First-principles data

| crystal | space group | system | functional | strain energy Es [meV per atom] | ⟨σ∥⟩ (tension positive) [GPa] |
|---|---|---|---|---|---|
| ordered WS1.5Se0.5 | #156 | under biaxial strain of +0.5% in the (0001) plane | GFN1-xTB (tight binding) | 0.619 | 1.124 |
| Mg2TiGeO6 | #146 | under biaxial strain of -3% in the (0001) plane | PET-OMAD-S (machine-learned potential) | 23.22 | -12.93 |
| AlBN2 | P3m1 | +4.5% biaxial strain in the (0001) plane, other dimensions held | DFT (PBE) | 52.00 | 20.80 |
| SnGeSiN4 | #6 | under biaxial strain of +2% in the (001) plane, other dimensions fixed | PET-OMAD-S (machine-learned potential) | 11.58 | 6.974 |